HSE06 predicts that the (110) surface plane of cubic ScNaCs2H6 [Fm-3m, #225] (12.5 Å film) has an ionization potential of 5.59 eV.

r²SCAN gives a 2D slab of orthorhombic VOF2 [Imm2, #44] (3 layers) an ionization potential of 7.27 eV.